Formula; Symmetry; Case; Functional; Remark; Surface formation energy [J/m2]
orthorhombic Mg2CdSe2Te; Cmc21, no. 36; (100) slab, thickness t = 13.0 Å; PBEsol; -; 0.43
rhombohedral V3Cr4 intermetallic; R3m, no. 160; (11-20) slab, thickness t = 6.1 Å; PBEsol; -; 3.39
monoclinic magnesium copper indium sulfide (MgCu2In2S5); Cm, no. 8; (010) slab, thickness t = 7.9 Å; PET-MAD-S 1.6 (machine-learned potential); -; 0.55
monoclinic HgSn3SbAs; P21/m, no. 11; (010) slab, thickness t = 8.2 Å; BEEF-vdW; doubtful: it includes the strain energy of another functional's geometry; 0.27
hexagonal Pd6InBi2 intermetallic; P-62m, no. 189; (10-10) slab, thickness t = 19.5 Å; r²SCAN; -; 0.97
monoclinic Ge3Se4; C2/m, no. 12; (010) slab, thickness t = 3.7 Å; r2SCAN+SOC; doubtful: it includes the strain energy of another functional's geometry; 0.17
trigonal nickel gold tin antimonide (NiAuSnSb); P3m1, no. 156; (11-20) slab, thickness t = 8.2 Å; PBEsol; -; 0.95
monoclinic Pd3AsSe; C2/m, no. 12; (100) slab, thickness t = 15.3 Å; r²SCAN; -; 0.55
hexagonal strontium palladium antimonide (SrPdSb); P63/mmc, no. 194; (11-20) slab, thickness t = 9.0 Å; HISS; doubtful: it includes the strain energy of another functional's geometry; 0.91
Al2BP3; Imm2; (100) surface, 7.2 Å film; HSE12s; doubtful: it includes the strain energy of another functional's geometry; 0.95
FeAl6Si2; P-62m; (10-10) surface, 11.5 Å film; r²SCAN; -; 0.82
rhombohedral cadmium zinc sulfide (CdZn2S3); R3m, no. 160; (11-20) slab, thickness t = 7.8 Å; PBEsol; -; 0.40
rhombohedral Sc4Rh2Ga intermetallic; R-3m, no. 166; (0001) slab, thickness t = 21.8 Å; HSE06; doubtful: it includes the strain energy of another functional's geometry; 1.10
tolovkite (IrSbS); -; (001) slab, thickness t = 12.1 Å; PBEsol; -; 1.34
monoclinic Pt5Ni4 intermetallic; C2/m, no. 12; (001) slab, thickness t = 7.6 Å; MACE-MPA-0 (machine-learned potential); -; 1.92
orthorhombic RuRhPtAl3 intermetallic; Amm2, no. 38; (010) slab, thickness t = 8.3 Å; PET-OMAD-S (machine-learned potential); -; 2.04
hexagonal cesium vanadium trichloride; P63/mmc, no. 194; (11-20) slab, thickness t = 7.2 Å; HSE06; not the ground state; 0.15
tetragonal indium monotelluride; I4/mcm, no. 140; (101) slab, thickness t = 8.1 Å; MS2; doubtful: it includes the strain energy of another functional's geometry; 0.42
orthorhombic lanthanum iron carbide (La3FeC3); Cmcm, no. 63; (001) slab, thickness t = 13.6 Å; HSE06; doubtful: it includes the strain energy of another functional's geometry; 0.92
Zr2CS MAX phase; P63/mmc; (11-20) surface, 5.1 Å film; PET-MAD-S 1.6 (machine-learned potential); -; 2.33
orthorhombic Pb3Sn2SeTe4; Imm2, no. 44; (010) slab, thickness t = 12.6 Å; CHGNet 0.3.0 (machine-learned potential); -; 0.06
orthorhombic scandium tungsten oxide (ScWO4); Cmmm, no. 65; (010) slab, thickness t = 10.4 Å; PBEsol; -; 0.68
tetragonal La3AuZn2 intermetallic; P4/mmm, no. 123; (110) slab, thickness t = 10.5 Å; PET-OMAD-S (machine-learned potential); -; 0.72
triclinic NaPSe3; P-1, no. 2; (100) slab, thickness t = 11.8 Å; SG4; doubtful: it includes the strain energy of another functional's geometry; 0.10